Calculated properties

r²SCAN+D3 run on glassy Si₀.₁₅Sb₀.₁₃Te₀.₂₈₈Se₀.₄₃₂ (remark: a learned potential made the glass) finished: ΔE_form = -0.175 eV/atom
r²SCAN+rVV10 run on glassy Zr₀.₇₃Hf₀.₁₉Si₀.₀₈O₂ (remark: a learned potential made the glass) finished: high-frequency dielectric constant = 4.44, static dielectric constant ε0 = 21.5
r²SCAN+rVV10 run on glassy Ga₀.₀₅Sb₀.₅₇Se₀.₃₈ (remark: a learned potential made the glass; this method failed its lab check; its conductivities tend to be low) finished: Allen–Feldman thermal conductivity κAF at T = 100 K = 0.146 W/m-K, Allen–Feldman thermal conductivity κAF at T = 150 K = 0.153 W/m-K, Allen–Feldman thermal conductivity κAF at T = 200 K = 0.156 W/m-K, Allen–Feldman thermal conductivity κAF at T = 250 K = 0.157 W/m-K, Allen–Feldman thermal conductivity κAF at T = 400 K = 0.159 W/m-K, Allen–Feldman thermal conductivity κAF at T = 500 K = 0.159 W/m-K
r²SCAN+rVV10 run on glassy Bi₀.₁₃Al₀.₀₈Te₀.₇₉O₁.₈₉₅ (remark: a learned potential made the glass) finished: k_min(300 K) in the Cahill-Pohl model = 0.56 W/m-K, high-temperature minimum thermal conductivity (Cahill model) = 0.58 W/m-K, longitudinal sound velocity = 3.07 km/s, shear-wave velocity VS = 1.74 km/s